Relaxed structures from a DFT study of Se on N's site at the threading mixed (a+c) dislocation in GaN (P63mc)

They can include metastable forms and reference structures, such as a clean host or a free molecule. Learned potentials proposed many of the starting structures, and made any amorphous part.

The defect in the dipole's cell (Ga336N335Se, net moment 1 μB), relaxed in r2SCAN:
672
Lattice="19.2073 -19.3712 2.4399 18.9034 19.3712 -3.2153 0 0 10.3674" pbc="T T T"
N 13.744 12.054 -2.01
N 21.722 9.215 -1.764
N 16.986 11.983 -1.793
N 23.354 11.996 -1.778
N 20.195 11.98 -1.719
N 15.517 14.827 -1.679
N 18.766 14.761 -1.595
N 21.948 14.762 -1.603
Ga 28.042 7.454 -1.531
Ga 13.697 10.145 -1.468
Ga 26.457 10.166 -1.377
N 20.644 17.536 -1.392
N 17.462 17.565 -1.385
Ga 15.305 7.278 -1.342
Ga 26.611 4.726 -1.165
Ga 24.913 7.43 -1.216
Ga 16.916 10.105 -1.219
Ga 23.31 10.16 -1.171
Ga 15.377 12.93 -1.201
Ga 24.953 12.918 -1.174
Ga 18.555 7.343 -1.12
Ga 21.759 7.389 -1.084
Ga 20.131 10.129 -1.119
Ga 18.605 12.891 -1.067
Ga 21.797 12.907 -1.059
Ga 23.496 4.657 -0.965
Ga 28.583 2.094 -0.853
Ga 20.326 4.612 -0.921
Ga 17.195 15.692 -0.92
Ga 20.392 15.672 -0.892
Ga 25.423 1.938 -0.757
Ga 22.273 1.873 -0.669
Ga 19.095 18.449 -0.671
Ga 35.344 0.963 -0.608
Ga 32.204 1.238 -0.632
Ga 19.12 1.825 -0.64
N 32.569 4.781 -0.407
N 7.086 4.648 -0.26
Ga 12.844 0.538 -0.123
Ga 34.165 3.774 -0.13
N 10.36 4.579 -0.086
Ga 9.883 0.844 0.045
N 8.869 7.407 -0.034
Ga 3.578 0.922 0.075
Ga 6.738 0.916 0.058
Ga 29.387 -3.538 0.163
N 29.545 4.818 0.223
N 10.538 10.232 0.16
N 31.302 -4.385 0.312
Ga 16.775 -3.8 0.302
Ga 5.449 3.7 0.281
N 12.125 7.321 0.265
Ga 8.658 3.668 0.352
N 13.734 4.398 0.438
N 27.978 7.482 0.409
Ga 7.215 6.477 0.473
N 13.75 10.147 0.497
Ga 11.93 3.574 0.581
N 15.338 7.265 0.628
N 26.41 10.19 0.566
N 12.2 -4.771 0.721
Ga 31.181 4.102 0.671
Ga 10.431 6.416 0.673
N 24.887 7.429 0.729
N 16.937 10.107 0.745
Ga 15.393 -6.59 0.821
N 26.578 4.711 0.775
N 18.57 7.324 0.841
N 20.128 10.132 0.836
N 23.286 10.171 0.778
N 15.421 12.951 0.763
N 24.907 12.951 0.774
N 10.646 -7.436 0.876
Ga 31.303 -6.284 0.898
N 17.118 4.497 0.932
Ga 29.605 6.619 0.855
N 21.756 7.38 0.868
Ga 12.094 9.203 0.929
N 18.605 12.911 0.89
N 21.771 12.93 0.893
N 20.346 4.583 1.037
N 23.497 4.641 0.984
Ga 28.023 9.281 1.047
N 17.208 15.726 1.033
N 33.468 -1.679 1.062
N 28.625 2.039 1.095
Ga 13.679 6.283 1.057
N 20.367 15.707 1.06
N 7.559 -7.384 1.236
Ga 13.841 -4.06 1.179
N 25.43 1.926 1.196
Ga 15.303 9.149 1.244
Ga 13.748 12.016 1.18
Ga 12.278 -6.583 1.327
N 9.231 -4.664 1.269
N 30.271 -0.478 1.325
N 32.244 1.33 1.307
N 15.991 1.643 1.346
N 19.142 1.782 1.317
N 22.293 1.846 1.287
Ga 26.5 6.548 1.288
Ga 24.886 9.256 1.337
N 19.062 18.492 1.283
Ga 33.139 -3.558 1.399
N 27.19 -0.719 1.446
N 35.363 1.014 1.35
Ga 28.184 3.866 1.355
Ga 16.96 6.387 1.424
Ga 18.53 9.187 1.438
Ga 16.977 11.961 1.426
Ga 10.697 -9.239 1.487
N 6.174 -4.605 1.51
Ga 23.367 6.492 1.506
Ga 21.729 9.226 1.467
Ga 20.187 11.97 1.508
Ga 23.359 11.993 1.457
Ga 15.558 14.786 1.523
N 11.198 -1.984 1.565
N 21.03 -0.957 1.625
N 24.157 -0.898 1.56
Ga 15.575 3.516 1.58
Ga 25.109 3.77 1.639
Ga 20.192 6.448 1.552
Ga 18.763 14.739 1.625
Ga 21.937 14.747 1.626
N 8.063 -1.846 1.695
N 14.747 -1.365 1.696
N 17.872 -1.053 1.705
Ga 18.794 3.652 1.736
Ga 21.978 3.707 1.744
Ga 9.172 -6.503 1.779
Ga 10.833 -3.822 1.85
N 4.907 -1.829 1.783
Ga 35.139 -0.867 1.794
N 12.822 0.571 1.807
N 34.142 3.861 1.804
Ga 17.453 17.532 1.84
Ga 20.624 17.514 1.835
N 22.937 -3.703 1.891
N 26.01 -3.636 1.856
Ga 32.073 -0.589 1.877
Ga 27.081 1.13 1.904
N 19.827 -3.748 1.992
N 28.97 -3.332 1.981
N 3.602 0.945 2.03
N 6.762 0.944 2.012
N 9.896 0.886 1.996
Ga 20.773 0.917 2.048
Ga 23.924 0.974 1.988
Ga 30.362 1.525 1.97
N 23.073 -14.724 2.138
N 24.794 -6.458 2.143
Ga 7.777 -3.705 2.144
Ga 28.843 -1.436 2.098
Ga 17.645 0.834 2.09
Ga 33.854 2.004 2.121
N 19.902 -14.725 2.2
N 21.604 -6.492 2.166
N 16.748 -3.883 2.238
Ga 14.643 0.579 2.247
N 5.474 3.724 2.239
N 21.629 -11.984 2.272
N 24.829 -11.969 2.263
N 20.088 -9.254 2.349
N 23.264 -9.231 2.253
N 26.484 -9.202 2.328
N 28.033 -6.41 2.287
Ga 4.651 -3.688 2.278
Ga 22.653 -1.83 2.331
Ga 25.785 -1.75 2.274
N 8.688 3.703 2.314
N 16.783 -14.665 2.381
N 18.474 -11.975 2.427
N 18.462 -6.543 2.356
Ga 19.516 -1.882 2.413
Ga 12.871 -1.399 2.405
Ga 9.707 -1 2.394
N 7.238 6.496 2.433
Ga 16.37 -2.037 2.521
Ga 3.359 -0.921 2.518
Ga 6.529 -0.927 2.469
N 11.961 3.599 2.538
N 31.057 3.772 2.481
Ga 19.618 -18.454 2.553
N 16.934 -9.262 2.607
Ga 24.534 -4.582 2.618
Ga 27.6 -4.529 2.563
N 10.465 6.432 2.639
Ga 21.48 -15.685 2.739
N 15.336 -11.94 2.738
Ga 21.43 -4.626 2.658
Ga 11.56 1.702 2.727
Ga 8.386 1.822 2.743
Ga 5.218 1.855 2.731
Ga 18.338 -15.682 2.845
Ga 23.22 -7.377 2.823
N 15.335 -6.562 2.76
Ga 18.359 -4.689 2.839
Ga 2.051 1.847 2.755
Ga 32.671 4.678 2.844
N 29.545 6.552 2.792
Ga 20.062 -12.923 2.943
Ga 23.223 -12.908 2.862
Ga 21.692 -10.157 2.933
Ga 24.871 -10.126 2.916
Ga 20.075 -7.417 2.934
Ga 26.429 -7.333 2.893
N 31.426 -6.288 2.877
N 12.128 9.188 2.902
N 13.788 -9.241 2.998
N 13.72 -3.776 2.996
Ga 7.103 4.62 2.961
N 13.738 6.288 3.036
N 27.975 9.251 2.987
Ga 18.548 -10.169 3.109
Ga 28.093 -10.098 3.065
Ga 10.36 4.533 3.125
Ga 16.938 -12.893 3.17
N 12.207 -11.892 3.178
Ga 16.961 -7.446 3.222
Ga 29.73 -7.233 3.212
N 26.447 6.501 3.231
Ga 8.854 7.389 3.18
N 15.353 9.122 3.215
N 13.834 11.945 3.154
N 12.216 -6.525 3.266
Ga 15.305 -4.725 3.319
N 28.089 3.765 3.294
N 24.861 9.238 3.282
Ga 15.412 -10.148 3.435
N 10.641 -9.203 3.428
N 33.237 -3.541 3.351
N 16.994 6.361 3.389
N 18.553 9.177 3.398
N 21.727 9.212 3.419
Ga 10.499 10.204 3.36
N 17.02 11.96 3.39
N 23.36 11.994 3.405
N 15.533 3.516 3.525
Ga 29.692 4.757 3.47
N 20.188 6.421 3.508
N 23.338 6.457 3.455
Ga 12.082 7.289 3.473
N 20.209 11.973 3.464
N 15.674 14.8 3.492
Ga 13.832 -12.804 3.575
N 25.053 3.709 3.585
N 18.817 14.753 3.585
N 21.967 14.759 3.579
Ga 13.838 -7.447 3.66
N 9.111 -6.46 3.721
N 35.122 -0.824 3.747
N 18.762 3.616 3.694
N 21.936 3.662 3.698
Ga 13.761 4.41 3.669
Ga 28.043 7.456 3.653
Ga 13.733 10.085 3.714
N 10.737 -3.736 3.785
N 32.087 -0.584 3.813
Ga 15.316 7.257 3.843
Ga 26.459 10.167 3.806
N 20.655 17.536 3.791
N 17.485 17.563 3.801
Ga 12.268 -10.106 3.854
Ga 31.574 -4.456 3.863
N 23.876 0.916 3.945
N 27.044 1.044 3.865
N 30.305 1.402 3.909
Ga 12.349 -4.727 3.967
Ga 29.43 -3.386 4.016
N 28.875 -1.511 4.035
N 17.602 0.789 4.04
N 20.728 0.864 4.001
Ga 26.611 4.73 4.018
Ga 24.914 7.431 3.968
Ga 16.929 10.09 3.965
Ga 23.313 10.159 4.012
Ga 15.421 12.911 3.971
Ga 24.956 12.918 4.01
Ga 10.713 -7.415 4.121
N 7.712 -3.654 4.089
N 33.856 2.085 4.07
Ga 17.083 4.542 4.147
Ga 18.56 7.336 4.064
Ga 21.762 7.388 4.1
Ga 20.137 10.124 4.064
Ga 18.624 12.886 4.113
Ga 21.805 12.905 4.124
N 4.603 -3.647 4.228
N 25.775 -1.816 4.233
N 14.606 0.548 4.179
Ga 23.496 4.66 4.22
N 22.621 -1.884 4.286
Ga 33.475 -1.745 4.28
N 12.818 -1.326 4.341
Ga 28.584 2.11 4.327
Ga 20.328 4.61 4.263
Ga 17.267 15.684 4.267
Ga 20.418 15.671 4.292
N 19.473 -1.939 4.368
N 6.473 -0.879 4.424
N 9.649 -0.947 4.353
Ga 25.419 1.949 4.431
N 19.639 -18.425 4.508
Ga 7.587 -7.383 4.478
Ga 9.262 -4.69 4.514
N 27.824 -4.49 4.544
N 16.371 -2.117 4.471
N 3.313 -0.879 4.471
Ga 19.121 1.824 4.544
Ga 22.274 1.875 4.516
Ga 19.107 18.451 4.513
N 21.407 -4.666 4.609
N 24.591 -4.605 4.577
Ga 30.295 -0.464 4.607
Ga 35.348 0.966 4.574
Ga 32.216 1.259 4.553
Ga 15.973 1.715 4.57
N 21.498 -15.661 4.692
Ga 6.171 -4.62 4.746
Ga 27.272 -0.734 4.719
N 11.498 1.787 4.684
N 2.006 1.888 4.708
N 5.176 1.895 4.686
N 8.349 1.87 4.699
N 18.344 -15.649 4.794
N 23.236 -12.888 4.816
N 23.213 -7.386 4.777
N 18.29 -4.747 4.783
Ga 11.147 -2.072 4.799
Ga 24.168 -0.87 4.792
N 32.571 4.781 4.78
N 20.056 -12.905 4.892
N 21.682 -10.152 4.884
N 24.887 -10.113 4.873
N 20.035 -7.435 4.881
N 26.47 -7.316 4.854
Ga 8.034 -1.88 4.922
Ga 14.723 -1.284 4.936
Ga 17.86 -0.993 4.929
Ga 21.023 -0.92 4.854
N 7.085 4.644 4.922
N 28.121 -10.099 5.031
Ga 4.882 -1.851 5.011
N 16.91 -12.868 5.111
N 18.515 -10.167 5.054
Ga 22.967 -3.668 5.126
Ga 26.184 -3.607 5.099
Ga 12.844 0.537 5.061
Ga 34.169 3.778 5.056
N 10.361 4.575 5.097
N 8.867 7.396 5.147
N 16.894 -7.477 5.164
N 29.774 -7.256 5.197
Ga 19.833 -3.709 5.227
Ga 9.883 0.843 5.228
Ga 6.738 0.915 5.242
Ga 18.099 -17.513 5.262
N 15.19 -4.817 5.255
Ga 3.578 0.922 5.258
N 10.535 10.198 5.334
Ga 19.954 -14.759 5.434
Ga 23.108 -14.749 5.366
N 15.357 -10.165 5.375
Ga 21.613 -6.462 5.396
Ga 24.798 -6.421 5.359
N 29.545 4.814 5.41
N 12.127 7.31 5.448
N 13.764 -12.847 5.514
Ga 21.66 -11.992 5.505
Ga 24.841 -11.97 5.488
Ga 23.274 -9.213 5.483
Ga 26.483 -9.172 5.546
Ga 28.063 -6.291 5.496
Ga 16.777 -3.799 5.486
Ga 5.449 3.698 5.464
Ga 8.658 3.666 5.536
Ga 16.857 -14.714 5.621
Ga 20.116 -9.242 5.585
N 13.764 -7.482 5.599
Ga 18.487 -6.513 5.596
N 13.737 4.392 5.622
N 27.979 7.48 5.593
Ga 18.525 -11.992 5.666
N 32.051 -4.713 5.705
Ga 7.212 6.471 5.656
N 13.761 10.116 5.688
N 12.206 -10.135 5.793
Ga 16.983 -9.272 5.849
Ga 11.931 3.571 5.764
N 15.344 7.254 5.815
N 26.411 10.189 5.75
N 12.202 -4.771 5.904
Ga 31.18 4.095 5.852
Ga 10.43 6.41 5.857
N 24.889 7.426 5.913
N 16.94 10.1 5.93
N 15.419 12.935 5.942
Ga 15.401 -11.978 5.98
Ga 15.395 -6.589 6.005
N 26.581 4.703 5.96
Ga 29.605 6.615 6.039
N 18.573 7.32 6.026
N 20.13 10.13 6.02
N 23.287 10.17 5.962
N 24.908 12.951 5.958
N 10.648 -7.435 6.06
Ga 31.429 -6.468 6.132
N 17.122 4.493 6.117
N 21.76 7.376 6.053
Ga 12.094 9.187 6.113
N 18.606 12.909 6.073
N 21.772 12.93 6.077
Ga 13.846 -9.271 6.242
N 33.505 -1.696 6.246
N 20.351 4.579 6.222
N 23.506 4.632 6.17
Ga 13.681 6.278 6.242
Ga 28.023 9.28 6.231
N 17.212 15.717 6.228
N 20.368 15.706 6.247
N 28.634 2.03 6.278
Ga 12.276 -11.932 6.421
N 7.562 -7.384 6.42
Ga 13.842 -4.059 6.362
N 25.457 1.896 6.388
Ga 15.309 9.135 6.435
Ga 13.767 11.967 6.392
Ga 12.28 -6.583 6.51
N 9.234 -4.664 6.453
N 30.29 -0.456 6.528
N 35.373 1.015 6.534
N 32.262 1.325 6.492
N 15.994 1.641 6.53
N 19.148 1.779 6.502
N 22.306 1.838 6.473
Ga 28.183 3.854 6.542
Ga 26.501 6.543 6.472
Ga 24.887 9.253 6.521
N 19.062 18.491 6.467
Ga 33.352 -3.589 6.622
Ga 16.964 6.382 6.61
Ga 18.533 9.184 6.623
Ga 16.98 11.955 6.607
Ga 23.359 11.992 6.64
Ga 10.698 -9.238 6.671
N 6.181 -4.606 6.693
N 11.2 -1.983 6.749
N 24.202 -0.918 6.746
N 27.305 -0.812 6.672
Ga 20.195 6.445 6.736
Ga 23.371 6.486 6.69
Ga 21.731 9.223 6.651
Ga 20.188 11.968 6.692
Ga 15.576 14.764 6.728
N 21.049 -0.962 6.81
Ga 15.575 3.515 6.763
Ga 25.12 3.752 6.825
Ga 18.768 14.735 6.815
Ga 21.939 14.746 6.812
N 8.066 -1.846 6.879
N 14.751 -1.364 6.881
N 17.881 -1.055 6.889
Ga 18.797 3.649 6.92
Ga 21.984 3.701 6.929
Ga 9.173 -6.502 6.962
Ga 10.835 -3.821 7.034
N 4.912 -1.828 6.966
Ga 35.16 -0.865 6.974
Ga 32.102 -0.601 7.048
N 12.824 0.571 6.99
N 34.144 3.858 6.99
Ga 17.455 17.531 7.025
Ga 20.624 17.514 7.019
N 22.993 -3.706 7.08
N 26.202 -3.683 7.081
Se 29.88 -3.748 7.116
Ga 27.12 1.083 7.087
N 18.056 -17.462 7.215
N 19.848 -3.749 7.177
N 3.605 0.945 7.213
N 6.764 0.944 7.196
N 9.898 0.887 7.18
Ga 20.782 0.913 7.232
Ga 23.94 0.959 7.173
Ga 30.377 1.526 7.157
N 23.073 -14.726 7.32
N 21.611 -6.49 7.347
N 24.802 -6.468 7.318
Ga 7.782 -3.705 7.328
Ga 17.65 0.832 7.274
Ga 33.864 2.002 7.308
N 19.903 -14.724 7.383
N 24.827 -11.974 7.445
N 23.265 -9.23 7.437
N 16.757 -3.882 7.422
Ga 28.978 -1.504 7.379
Ga 14.645 0.578 7.431
N 5.475 3.724 7.422
N 21.63 -11.984 7.455
N 20.089 -9.251 7.532
N 26.483 -9.22 7.506
N 18.465 -6.542 7.538
N 28.037 -6.448 7.484
Ga 4.66 -3.688 7.462
Ga 22.679 -1.834 7.516
Ga 25.833 -1.787 7.46
N 8.689 3.704 7.498
N 16.785 -14.662 7.564
N 18.474 -11.973 7.61
Ga 19.528 -1.883 7.597
Ga 12.873 -1.399 7.589
Ga 9.709 -1 7.578
N 7.236 6.493 7.617
Ga 19.619 -18.453 7.735
Ga 16.375 -2.037 7.705
Ga 3.366 -0.92 7.701
Ga 6.532 -0.926 7.653
N 11.961 3.601 7.722
N 31.055 3.757 7.666
N 16.935 -9.26 7.791
Ga 21.461 -4.625 7.839
Ga 24.614 -4.589 7.782
N 10.465 6.434 7.823
Ga 21.479 -15.685 7.922
N 15.336 -11.939 7.922
N 15.337 -6.561 7.943
Ga 11.562 1.702 7.911
Ga 2.055 1.847 7.939
Ga 8.388 1.822 7.927
Ga 5.22 1.854 7.915
Ga 18.34 -15.681 8.028
Ga 23.222 -12.91 8.045
Ga 23.224 -7.374 8.006
Ga 18.371 -4.687 8.022
Ga 27.768 -4.59 7.951
Ga 32.669 4.673 8.026
N 29.544 6.546 7.976
Ga 20.062 -12.923 8.126
Ga 21.692 -10.157 8.116
Ga 24.868 -10.133 8.097
Ga 20.079 -7.414 8.117
Ga 26.42 -7.356 8.057
N 31.428 -6.424 8.089
Ga 7.103 4.619 8.145
N 12.121 9.198 8.086
Ga 28.087 -10.116 8.248
N 13.788 -9.24 8.182
N 13.723 -3.776 8.18
N 13.735 6.295 8.22
N 27.974 9.249 8.171
Ga 18.549 -10.167 8.293
Ga 10.361 4.534 8.309
Ga 16.938 -12.891 8.354
N 12.206 -11.892 8.362
Ga 16.963 -7.444 8.405
Ga 29.698 -7.297 8.404
N 12.216 -6.525 8.45
N 26.446 6.498 8.415
Ga 8.852 7.386 8.365
N 15.325 9.159 8.404
Ga 15.31 -4.724 8.501
N 28.088 3.753 8.483
N 24.859 9.237 8.466
Ga 15.413 -10.147 8.619
N 10.64 -9.204 8.612
N 33.269 -3.566 8.56
N 16.984 6.373 8.574
N 23.337 6.456 8.639
N 18.542 9.187 8.583
Ga 10.493 10.201 8.553
N 15.531 3.519 8.708
Ga 29.689 4.751 8.653
N 20.183 6.425 8.692
Ga 12.082 7.297 8.658
Ga 13.831 -12.804 8.759
Ga 13.839 -7.447 8.844
Ga 31.631 -4.576 8.798
N 25.055 3.7 8.768
N 9.112 -6.46 8.905
N 35.123 -0.829 8.929
N 18.759 3.619 8.878
N 21.934 3.66 8.881
Ga 13.761 4.415 8.853
Ga 12.268 -10.106 9.038
N 10.738 -3.736 8.968
N 32.088 -0.605 8.984
N 27.053 1.014 9.038
N 23.875 0.908 9.127
N 30.289 1.359 9.088
Ga 12.351 -4.726 9.151
N 17.601 0.789 9.223
N 20.726 0.863 9.184
Ga 10.714 -7.415 9.305
N 7.712 -3.654 9.273
N 28.906 -1.718 9.34
N 33.846 2.076 9.257
Ga 17.078 4.549 9.33
N 4.603 -3.647 9.412
N 25.765 -1.838 9.406
N 14.606 0.549 9.363
N 19.471 -1.94 9.55
N 22.617 -1.89 9.468
Ga 33.48 -1.749 9.47
N 12.817 -1.325 9.524
N 9.649 -0.946 9.537
N 6.473 -0.878 9.608
N 19.645 -18.423 9.691
Ga 7.587 -7.384 9.661
Ga 9.263 -4.69 9.698
N 24.572 -4.63 9.735
N 16.37 -2.118 9.654
N 3.313 -0.878 9.655
N 21.399 -4.671 9.788
Ga 30.293 -0.516 9.778
Ga 15.972 1.717 9.753
N 21.498 -15.662 9.876
Ga 6.172 -4.621 9.93
N 27.826 -4.565 9.886
Ga 27.277 -0.764 9.889
N 11.498 1.788 9.868
N 2.006 1.888 9.893
N 5.176 1.896 9.87
N 8.348 1.872 9.883
N 18.346 -15.649 9.978
N 23.232 -12.892 9.999
N 23.2 -7.393 9.961
N 26.423 -7.356 10.025
N 18.287 -4.748 9.965
Ga 11.147 -2.072 9.983
Ga 21.019 -0.921 10.037
Ga 24.164 -0.875 9.976
N 20.054 -12.907 10.076
N 21.676 -10.156 10.067
N 24.874 -10.127 10.055
N 20.03 -7.437 10.064
Ga 8.034 -1.88 10.106
Ga 14.722 -1.284 10.119
Ga 17.858 -0.993 10.112
N 18.512 -10.169 10.237
N 28.113 -10.107 10.216
Ga 4.882 -1.85 10.196
N 16.909 -12.868 10.295
N 16.891 -7.478 10.348
Ga 22.957 -3.675 10.304
Ga 26.116 -3.61 10.291
Ga 18.104 -17.512 10.446
N 29.723 -7.284 10.374
N 15.188 -4.818 10.438
Ga 19.828 -3.71 10.409
Ga 24.779 -6.431 10.549
Ga 19.954 -14.76 10.618
Ga 23.108 -14.751 10.55
N 15.355 -10.167 10.559
Ga 21.605 -6.464 10.581
N 13.761 -12.851 10.698
Ga 21.658 -11.994 10.688
Ga 24.836 -11.979 10.673
Ga 23.267 -9.218 10.666
Ga 26.465 -9.197 10.732
Ga 28.004 -6.412 10.702
Ga 16.858 -14.714 10.806
Ga 18.524 -11.993 10.85
Ga 20.113 -9.244 10.769
N 13.763 -7.483 10.783
Ga 18.483 -6.514 10.78
N 12.205 -10.137 10.977
Ga 16.98 -9.273 11.032
Ga 15.399 -11.98 11.163
Ga 13.844 -9.272 11.426
Ga 12.274 -11.934 11.605
N 18.053 -17.464 12.399
